Calculated properties

Compound & Space group & System & Method & Remark & Result \\
\hline
AgAuIn4 & #123 & - & WC & - & mean atomic volume 24.1 Å³/atom \\
YScIn2N4 & #119 & - & TPSS & doubtful & hole effective mass (harmonic mean over directions) 0.830 m0 \\
RbAuC2 & #123 & -3% uniaxial strain along [001] & vdW-DF-cx & - & mean atomic volume 24.9 Å³/atom \\
Mg2Sc3Cu & P4/mmm & - & MACE-MPA-0 (machine-learned potential) & - & c44 49.83 GPa; Poisson's ratio (Voigt–Reuss–Hill average) 0.294; vL (polycrystal) 5.243 km s⁻¹; shear sound speed (polycrystalline) 2.831 km s⁻¹; Debye temperature ΘD from the average sound velocity 338.4 K \\
ordered HfS1.25Te0.75 & #6 & +1.6% uniaxial strain along [100] & HISS+SOC & doubtful & calculated band gap Eg 0.46 eV \\
GeZr2O6 & #8 & on the lattice of HfZr2O6 & CAM-B3LYP & - & calculated direct gap Eg,dir 7.247 eV \\
ScZn2 & P6/mmm & - & GGA-PBEsol & without LO-TO splitting & highest-frequency Γ mode without LO–TO splitting 227 cm^-1 \\
Na2AgAuF4 & Pm & - & optB86b-vdW & doubtful: it includes the strain energy of another functional's geometry & enthalpy of formation -1.78 eV/atom \\